reaction Mo(Cp)* → Mo* + (Cp)* on Mo(110) precovered with 10.7 O per nm², lateral cell area: 1.12 nm²; harmonic transition-state theory on r²SCAN+rVV10//rev-vdW-DF2 (remark: the same calculation in rev-vdW-DF2 missed its lab check on clean surfaces' barriers; the layer has a lower arrangement that the search missed; the saddle has no imaginary mode on a rigid slab; the layer rearranges into a higher form than its reference, and a lower one may exist; DFT didn't follow the whole path); decadic logarithm of the forward rate coefficient in s⁻¹ at 200 °C: -17.5; decadic logarithm of the forward rate coefficient in s⁻¹ at 300 °C: -12.4; decadic logarithm of the forward rate coefficient in s⁻¹ at 400 °C: -8.8
reaction Ru(C2H5)(Cp)* → Ru(C2H5)* + (Cp)* on Ru(10-11); harmonic transition-state theory on optB88-vdW//rev-vdW-DF2 (remark: the same calculation in rev-vdW-DF2 missed its lab check on barriers; the barrier may be far too high, as the path may not begin at the reactant's lowest pose); decadic logarithm of the forward rate coefficient in s⁻¹ at 200 °C: 4.7; decadic logarithm of the forward rate coefficient in s⁻¹ at 300 °C: 6.1; decadic logarithm of the forward rate coefficient in s⁻¹ at 400 °C: 7.0; log10 of the reverse reaction rate per site in s⁻¹ at unit coverages and 300 °C: 0.1
acetylacetonate release Rh(C2H4)2(acac)* → Rh(C2H4)2* + acac* on rhodium (111), acac: acetylacetonate; harmonic transition-state theory on r²SCAN+rVV10//rev-vdW-DF2 (remark: the same calculation in rev-vdW-DF2 missed its lab check on barriers; it probably has a faster way to split; the slab's lower magnetic state isn't used); decadic logarithm of the forward rate coefficient in s⁻¹ at 200 °C: 7.9; decadic logarithm of the forward rate coefficient in s⁻¹ at 300 °C: 8.9; decadic logarithm of the forward rate coefficient in s⁻¹ at 400 °C: 9.7; log10 of the reverse reaction rate per site in s⁻¹ at unit coverages and 300 °C: 7.0; log10 of the reaction probability per incident gas molecule at 300 °C: 0.0
reaction Ir(MeCp)(chd)* + O* → Ir(cyclo[C(CH2)CHCHCHCH])(chd)* + OH* on Ir(111), chd: 1,3-cyclohexadiene; harmonic transition-state theory on rev-vdW-DF2 (remark: this method missed its lab check on barriers); log10 of the forward reaction rate per site in s⁻¹ at unit coverages and 200 °C: 3.3; log10 of the forward reaction rate per site in s⁻¹ at unit coverages and 300 °C: 4.9; log10 of the forward reaction rate per site in s⁻¹ at unit coverages and 400 °C: 6.1; log10 of the reverse reaction rate per site in s⁻¹ at unit coverages and 300 °C: -16.1